Simulation summary

Q: What does HSE06-D3(BJ) on r2SCAN+rVV10 geometries give for one HCl molecule on free-standing nanoporous monolayer h-BN (one six-atom ring removed, 6 rim atoms each terminated by one H) (in the van der Waals well)?
A: The calculated Γ-point band gap (72-atom sheet supercell) is 5.67 eV.

Task: estimate the rev-vdW-DF2//r2SCAN+rVV10 result for the etch step (*Si)2(*SiF)Si• + PF5(g) → (*Si)2(*SiF)SiF + PF4(g) (the dangling bond taking F from PF5) on Si(100)-(2×1), with one F on each dimer atom (1.18 nm² cell) (remark: not checked against measurements; the path was followed in a higher electronic state).
Answer: adsorption energy E_ads prior to reaction, with negative values for exothermic adsorption -0.25 eV

Q: What does RPBE-D3//r2SCAN+rVV10 give for SiH4 adsorbed on α-cristobalite SiO2(101) with 4.9 Si-CH3 per nm² (coverage 0.61 per nm², intact) (remark: not checked against measurements)?
A: The ΔE_ads (negative means binding) is -0.19 eV.

Task: estimate the DD-PBE0 on HSE06 geometries result for hafnium-site tungsten in monoclinic HfO2 (charge +1, spin 1/2, about C1 symmetry, nucleus: O with 1 W at 2.08 Å and 3 Hf at 2.19 to 2.31 Å, 2.08 Å from the atom with the most spin, mean of 2 alike).
Answer: ¹⁷O A_iso 0.24 MHz, anisotropic part b of the ¹⁷O hyperfine interaction (A∥ = a_iso + 2b) -5.75 MHz, CQ(¹⁷O) -2.76 MHz and ∫(ρ↑ − ρ↓) dV over the atom's Voronoi cell 0.039 electrons

Q: What does HSE06 on r2SCAN geometries give for manganese on a zinc site at an I2-type (0001) stacking fault in hexagonal zinc oxide ZnO (space group P6_3mc) (in the q = 0 charge state) (remark: not checked against measurements)?
A: The segregation energy at the site closest to the fault plane (negative = bound) is -0.019 eV.

Q: What does HSE06 on r2SCAN geometries give for an O atom (bonded to 3 Zn; 2.98 Å from the defect) at an O vacancy holding one H (charge -1; as H on metal; the missing O was bonded to 4 Zn; nearest metals Zn at 1.1 Å, Zn at 1.6 Å, Zn at 2.2 Å, Zn at 3.2 Å and Zn at 3.3 Å) in amorphous In-Ga-Zn oxide (In:Ga:Zn = 1:1:4) (remark: such values missed their lab check; a learned potential made the glass; metals trap two of the electrons, and in HSE06 such forms are almost never as stable as charge +1; includes a lasting rearrangement of the glass)?
A: The ¹⁷O quadrupole coupling C_Q (eQV_zz/h) is 4.57 MHz.

Task: estimate the DFT (r2SCAN) result for D022 Al3Hf(112) roughened by 0.5 monolayer of its own atoms on random lattice sites (mean of 2 realizations, slab cross-section 116 Å²) (remark: not checked against measurements).
Answer: k∥-conserving fraction of electron reflection 0.36 and interband reflection probability of electrons 0.33

Q: What does r2SCAN+rVV10 give for Ca-doped wurtzite Al0.75Sc0.25N with 18.8% cation substitution and compensating N vacancies on 6.25% of N sites (no applied stress, one SQS realization with cell contents Al27Sc12Ca9N45)?
A: The V/N_cation is 24.10 Å³, the c/a ratio is 1.308 and the mean wurtzite internal parameter u is 0.4618.

Task: estimate the r2SCAN-D4//ωB97X-D3(BJ) result for the gas-phase ion-pair formation e⁻ + Ir(MeCp)2 → Ir(MeCp)⁺ + MeCp⁻ + e⁻ (remark: not checked against measurements).
Answer: thermodynamic threshold energy at 0 K 9.31 eV

Task: estimate the rev-vdW-DF2 result for CH3OH* → CH2OH* + H* on Ir(111) precovered with 3.9 F/nm² (surface cell area 1.03 nm²) (remark: not checked against measurements).
Answer: reaction energy for separately adsorbed reactants and products -0.03 eV

Q: What does ωB97X-D3(BJ) give for gaseous Al(CF3)Cl2⁺ (doublet, cation of: dichloro(trifluoromethyl)aluminium)?
A: The Hirshfeld partial charge on aluminum is 0.74 e, the net Hirshfeld charge on the CF3 ligand is 0.31 e, the Hirshfeld charge on each Cl atom is -0.03 e, the Hirshfeld Nα − Nβ for the Al atom is 0.14, the trifluoromethyl ligand spin population (Hirshfeld analysis) is 0.77 and the integrated spin density on each Cl atom (Hirshfeld partitioning) is 0.05.

Q: What does HSE06 ΔSCF on r2SCAN+rVV10 geometries give for a surface Zr atom (bonded to 6 O, and to O of the adsorbate; 1.3 Å below the adsorbate-free surface's top heavy atom) beside the adsorbed product of the step O-HfCl3* + H2O → O-HfCl2(OH)* + HCl (earlier: HfCl4 binds at O-H and loses Cl as HCl) on hydroxyl-covered monoclinic ZrO2(-111) with a bridging OH density of 4.5 × 10¹⁴ cm⁻² (at a coverage of 0.75/nm²) (remark: its lab check passed, but had no case like this; its calibration, in a metal, may not carry over; the product may have lower forms; less sure for a transition metal in a compound)?
A: The Zr 3d5/2 binding energy (referenced to the vacuum level of the adsorbate-free surface, calibrated to one measured line) is 186.24 eV.

Q: What does DFT (r2SCAN) give for F_O in a-In2O3 (charge -1, as a fluoride ion, with two electrons trapped near it, with F bonded to In at 2.20 Å, In at 2.23 Å, In at 2.44 Å) (remark: a learned potential made the glass; in a larger cell the conduction band may take its electrons; the ion has left its site, so it's more like an interstitial near a neutral vacancy)?
A: The highest harmonic vibrational frequency of the defect atoms (host fixed) is 364 cm^-1 and the Bader charge on that F atom is -0.81 e.

Task: estimate the RPBE//rev-vdW-DF2 result for BCl3 adsorbed on Rh(111) (remark: the same calculation in rev-vdW-DF2 missed its lab check).
Answer: binding energy to the surface (negative if bound) -0.04 eV and formation energy relative to HCl(g), BH3(g) and H2(g) -2.17 eV

Q: What does r2SCAN+rVV10//rev-vdW-DF2 give for the RhSi(011) surface process RhCl2* + H* → RhCl* + HCl* (terminating layer Si, MnP-type crystal, axis order b < a < c) (remark: this method puts whole depositions too far uphill)?
A: The reaction energy for separately adsorbed reactants and products is 1.01 eV.

Q: What does DFT (r2SCAN) give for HfO2 in the tetragonal P42/nmc structure with Ca replacing 3.12% of the cations, charge-balanced by vacancies on 1.56% of the O sites (on a (001) polar-phase template at 0% epitaxial strain, in its own energetically favored orientation, one Hf31CaO63 quasirandom configuration) (remark: the same calculation in r2SCAN+rVV10 missed its lab check; the tetragonal cell has distorted in this method)?
A: The energy relative to the polar o-phase (Pca2_1) film is 62.7 meV per formula unit.